amorphous InGaZnO4 generated with a cooling rate of 270 K/ps, O atom (bonded to 2 Ga and 1 Zn; 2.64 Å from the defect) at an O vacancy with one H 2.1 Å away (charge -1; as H on metal; the missing O was bonded to 1 Ga and 3 Zn; the metals nearest to the vacant site are Ga at 1.7 Å, Zn at 1.8 Å, Zn at 2.0 Å, Zn at 2.6 Å and Zn at 2.7 Å)
functional: LAK on r2SCAN geometries
remark: such values missed their lab check; a learned potential made the glass; it may ionize in a larger cell; metals trap two of the electrons, and in HSE06 such forms are almost never as stable as charge +1; includes a lasting rearrangement of the glass
quadrupole coupling C_Q of ¹⁷O: -4.22 MHz

a-InGaZnO (In:Ga:Zn = 2:3:1), O atom (bonded to 1 In, 1 Ga and 1 Zn; 2.89 Å from the defect) at an O vacancy holding two H (charge 0; as two H on metals; the missing O was bonded to 1 In and 2 Ga; nearest metals In at 1.9 Å, Ga at 2.0 Å, Ga at 2.5 Å, Ga at 3.2 Å and Ga at 3.6 Å)
functional: HSE06 on r2SCAN geometries
remark: such values missed their lab check; a learned potential made the glass; includes a lasting rearrangement of the glass
quadrupole coupling C_Q of ¹⁷O: 5.38 MHz

amorphous oxide of In and Ga in the atomic ratio 1:1, O atom (bonded to 4 In; to 3 In without the defect; 2.94 Å from the defect) at interstitial H (charge -1; as H on metal; nearest metals In at 1.8 Å, In at 2.1 Å, In at 3.1 Å, Ga at 3.3 Å and Ga at 3.3 Å)
functional: LAK on r2SCAN geometries
remark: such values missed their lab check; a learned potential made the glass; usually not the lowest form at this charge; includes a lasting rearrangement of the glass
quadrupole coupling C_Q of ¹⁷O: -3.89 MHz

amorphous oxide of In and Ga in the atomic ratio 2:1, O atom (bonded to 2 In and 1 Ga; 3.77 Å from the defect) at interstitial H (charge -1; as H on metal; nearest metals In at 1.8 Å, Ga at 2.5 Å, Ga at 2.8 Å, Ga at 2.9 Å and Ga at 3.0 Å)
functional: LAK on r2SCAN geometries
remark: such values missed their lab check; a learned potential made the glass; usually not the lowest form at this charge; includes a lasting rearrangement of the glass
quadrupole coupling C_Q of ¹⁷O: 3.56 MHz

amorphous oxide of In and Zn in the atomic ratio 2:1, O atom (bonded to 2 In and 2 Zn; 3.42 Å from the defect) at an O vacancy holding one H (charge +1; as H on metal; the missing O was bonded to 3 In; nearest metals In at 2.0 Å, In at 2.3 Å, In at 2.4 Å, In at 3.1 Å and In at 3.2 Å)
functional: LAK on r2SCAN geometries
remark: such values missed their lab check; a learned potential made the glass; the structure isn't a minimum in HSE06
quadrupole coupling C_Q of ¹⁷O: -1.92 MHz

amorphous oxide of In and Zn in the atomic ratio 1:2, O atom (bonded to 2 In and 2 Zn; 2.94 Å from the defect) at an O vacancy (charge +2; the missing O was bonded to 2 In and 2 Zn; nearest metals Zn at 2.2 Å, In at 2.5 Å, Zn at 2.6 Å, In at 2.6 Å and Zn at 3.3 Å)
functional: LAK on r2SCAN geometries
remark: such values missed their lab check; a learned potential made the glass
quadrupole coupling C_Q of ¹⁷O: -2.32 MHz

a-InGaZnO (In:Ga:Zn = 3:1:1), O atom (bonded to 3 In and 1 Ga; 3.16 Å from the defect) at an O vacancy (charge 0; the missing O was bonded to 2 In and 2 Zn; nearest metals Zn at 1.4 Å, Zn at 1.5 Å, In at 2.4 Å, In at 2.6 Å and Zn at 3.6 Å)
functional: HSE06 on r2SCAN geometries
remark: such values missed their lab check; a learned potential made the glass
quadrupole coupling C_Q of ¹⁷O: 4.40 MHz

amorphous oxide of Ga and Zn in the atomic ratio 1:1, O atom (bonded to 1 Ga and 2 Zn; 3.97 Å from the defect) at interstitial H (charge +1; as a hydroxyl; nearest metals Zn at 2.4 Å, Zn at 2.5 Å, Zn at 2.5 Å, Ga at 3.0 Å and Zn at 3.0 Å)
functional: LAK on r2SCAN geometries
remark: such values missed their lab check; a learned potential made the glass
quadrupole coupling C_Q of ¹⁷O: 4.31 MHz

amorphous In-Ga oxide (In:Ga = 1:2), O atom (bonded to 3 Ga; 2.81 Å from the defect) at an O vacancy with two H 3.5 and 4.1 Å away (charge 0; as two H on metals; the missing O was bonded to 1 In and 2 Ga; the metals nearest to the vacant site are Ga at 2.0 Å, In at 2.0 Å, Ga at 2.3 Å, In at 3.0 Å and In at 3.5 Å)
functional: DFT (r2SCAN)
remark: such values missed their lab check; a learned potential made the glass
quadrupole coupling C_Q of ¹⁷O: 6.42 MHz
field-gradient asymmetry η: 0.29

amorphous oxide of In and Zn in the atomic ratio 5:1, O atom (bonded to 4 In; 2.67 Å from the defect) at an O vacancy (charge 0; the missing O was bonded to 4 In; nearest metals In at 1.9 Å, In at 1.9 Å, In at 2.3 Å, In at 2.4 Å and In at 3.8 Å)
functional: HSE06 on r2SCAN geometries
remark: such values missed their lab check; a learned potential made the glass; it may ionize in a larger cell
quadrupole coupling C_Q of ¹⁷O: -2.41 MHz

amorphous Ga-Zn oxide (Ga:Zn = 5:1), O atom (bonded to 3 Ga; 3.53 Å from the defect) (the lower in coupling of 2 such) at interstitial H (charge -1; as a hydroxyl; nearest metals Ga at 2.4 Å, Ga at 2.6 Å, Ga at 2.7 Å, Zn at 3.0 Å and Ga at 3.2 Å)
functional: HSE06 on r2SCAN geometries
remark: such values missed their lab check; a learned potential made the glass; metals trap two of the electrons
quadrupole coupling C_Q of ¹⁷O: 5.05 MHz

amorphous oxide of In and Ga in the atomic ratio 1:5, O atom (bonded to 3 Ga at 1.88 to 2.01 Å), defect-free, melt-quenched sample 3
functional: DFT (r2SCAN)
remark: such values missed their lab check; a learned potential made the glass
quadrupole coupling C_Q of ¹⁷O: 3.92 MHz
field-gradient asymmetry η: 0.18